clean Ru(0001) surface, (tert-butylimido)tris(dimethylamido)tantalum adsorbed, 1.01 nm² supercell by r2SCAN+rVV10 (remark: crowded by its periodic images) -> adsorption-induced dipole moment per cell, positive if its positive end points away from the surface 1.02 e Å, work-function shift on adsorption -1.86 eV, zero-point energy correction to the adsorption energy -0.01 eV, adsorption entropy from harmonic vibrational frequencies at 250 °C and 1 bar -303 J/(mol K)
a-InGaZnO (In:Ga:Zn = 1:1:2), O atom (bonded to 1 In and 3 Zn; 2.64 Å from the defect) at an O vacancy holding two H (charge +2; as one H on metal and a hydroxyl; the missing O was bonded to 2 In and 2 Zn; nearest metals In at 2.0 Å, Zn at 2.5 Å, In at 2.8 Å, Zn at 3.1 Å and Zn at 3.5 Å) by r²SCAN (remark: such values missed their lab check; a learned potential made the glass) -> C_Q(¹⁷O) 2.62 MHz, electric field gradient asymmetry parameter 0.38
oxygen vacancy containing two hydrogen atoms, low-density amorphous InGaZnO4, 4.75 g/cc by HSE06 (relaxed in HSE06) (remark: a learned potential made the glass; not checked against measurements; the RPA puts such levels lower in energy) -> standard deviation of the (+2/0) charge transition level over sites 0.25 eV, σ of ε(+2/0) over sites, after any downhill hop at each charge 0.20 eV
Mo [Im-3m], Au on Mo's site by r²SCAN -> Ω_rel (supercell size: 216 sites) 1.6 Å3, d_min(defect–Mo) 2.80 angstrom, net atomic charge of the Au defect atom from Bader analysis -1.15 e
Si3N4 with an amorphous structure, reaction Si-N + HCl → Si-Cl + H-N of one molecule with one Si-N bond, for one representative 1.65 Å Si–N bond, attacked Si coordinated by 4 N, leaving N by 2 Si, Si–N–Si angle 129° by r2SCAN+rVV10 (remark: a learned potential made the glass) -> computed E_g(Γ) before the molecule arrives 3.42 eV
alpha-Al2O3, He interstitial migration, path: the lowest for long-range travel, charge 0 by PBEsol (remark: not checked against measurements) -> ΔP_min, lowest principal value of the transition-state elastic dipole tensor less the orientational average of the ground-state one (P > 0 for expansion) -1.7 eV, intermediate principal value of the saddle-point elastic dipole tensor relative to the orientation-averaged ground state (positive = expansive) 4.8 eV, largest eigenvalue of ΔP_ij = P_ij(saddle) − ⟨P_ij(ground state)⟩ averaged over orientations (positive for lattice expansion) 9.5 eV
isolated neutral Be–Si atom pair, pair energy minus the sum of the isolated-atom energies, lowest state found by scalar-relativistic r2SCAN (remark: not checked against measurements) -> potential energy of interaction with the atoms 0.25 Å apart 930.6 eV, potential energy of interaction with the atoms 0.3 Å apart 658.5 eV, potential energy of interaction with the atoms 0.35 Å apart 474.5 eV, potential energy of interaction with the atoms 0.4 Å apart 346.1 eV, potential energy of interaction with the atoms 0.45 Å apart 255.3 eV, potential energy of interaction with the atoms 0.5 Å apart 190.9 eV
added Ca atom in a-SiBCN (8% H), charge +2, Fermi level at the gap centre, ⟨lowest-energy site⟩ averaged over the simulation cells by HSE06 on r2SCAN geometries (remark: not checked against measurements; the glass is a bond-switching model; the guest binds to a flaw of the glass in some cells; the glass settled further in some cells) -> solution energy relative to an isolated Ca atom -3.68 eV
CH2 on unpassivated TiN(100), 0.86 intact molecules per nm² by rev-vdW-DF2 (remark: the same calculation in r2SCAN+rVV10 missed its lab check) -> E_ad (negative values indicate attraction to the surface) -3.22 eV
isolated neutral B–W atom pair, μ < 0 if W is δ−, lowest-energy electronic solution found by scalar-relativistic r2SCAN -> electric dipole moment μ(r = 1.6 Å) 2.55 D, electric dipole moment μ(r = 1.8 Å) 2.92 D
OH-terminated α-cristobalite SiO2(101), 4.9 single SiOH/nm², reaction Sn-O-H* + HfCl4 → Sn-O-HfCl3* + HCl (next cycle's ligand exchange; following O-H* + SnCl4 → O-SnCl3* + HCl and then O-SnCl3* + H2O → O-SnCl2(OH)* + HCl and then O-SnCl2(OH)* + H2O → O-SnCl(OH)2* + HCl and then O-SnCl(OH)2* + H2O → O-Sn(OH)3* + HCl; the grafted Sn is bonded to one O and one OH of the surface), 1.63 nm² surface cell by ωB97M-V//r2SCAN+rVV10 (remark: not checked against measurements) -> adsorption energy before reaction (negative if bound) -1.87 eV, reaction energy ΔE, separated reactants → separated products -0.43 eV, reaction energy for the lowest-energy site found, between separated reactants and separated products -0.69 eV, reaction energy from separated reactants to adsorbed products, before desorption -0.88 eV, energy needed to release the adsorbed product into the gas phase 0.44 eV
(10-10) surface of AlN with one NH2 group bound to each outermost aluminum atom and one hydrogen atom to each outermost nitrogen atom, surface N atom (bonded to 3 Al, and to Al of the adsorbate; 1.6 Å below the adsorbate-free surface's top heavy atom) beside the adsorbed product of the step N-H* + N-AlEt2* → (N)2AlEt* + C2H6 (earlier: AlEt3 monomer binds at N-H and loses Et as C2H6), θ = 1.08 nm⁻² by HSE06 ΔSCF on r2SCAN+rVV10 geometries (remark: its lab check passed, but had no case like this; the product may have lower forms) -> nitrogen 1s ionisation energy referred to the adsorbate-free surface's vacuum level after calibration against a single measured line 401.06 eV, E_B(N 1s) − E_B(substrate N 1s) 0.12 eV